Calculations on LaYTeO₆ [P2₁2₁2₁, No. 19] with DFT (r2SCAN) yield a shear modulus of 55 GPa and a Young's modulus of 145 GPa. Calculations on CsZr₄Si₄Te₄ [Cmmm, No. 65] with DFT (r2SCAN) yield a shear modulus of 27 GPa and a Young's modulus of 67 GPa.